Within PBEsol, ZrC (space group P6₃mc) (remark: doubtful) is found to have a DOS within ~0.2 eV of EF of 0.055 states/eV per atom.
Within PW91, SnGe (space group P6₃mc) (remark: doubtful) is found to have a DOS within ~0.2 eV of EF of 0.031 states/eV per atom.
Within r2SCAN, CuSn2ZnO4 (space group P4mm) (at 2 GPa) is found to have a DOS within ~0.2 eV of EF of 0.204 states/eV per atom.
A sheet of Mo2ReS3Se3 (+1% biaxial strain in its plane) was studied in PW91, where its DOS within ~0.2 eV of EF equals 0.413 states/eV per atom.
Within PBEsol, MgZn (space group Pm3̄m) is found to have a DOS within ~0.2 eV of EF of 0.330 states/eV per atom and an average vF of 13.01 10⁵ m/s.
Cr₂Fe₂C (space group P4/mmm) (+2% uniaxial strain along [001]) was studied in LDA (remark: doubtful: the average over energy may be far from the value at the Fermi level itself, and can even change the other way), where its DOS within ~0.2 eV of EF equals 0.898 states/eV per atom.
Within SCAN, RbSn2PCl6 (space group P4/mmm) (-2.4% biaxial strain in the (100) plane) is found to have a DOS within ~0.2 eV of EF of 1.389 states/eV per atom.
SnMoSe₄ (space group P2/m) was studied in LDA, where its DOS within ~0.2 eV of EF equals 0.550 states/eV per atom.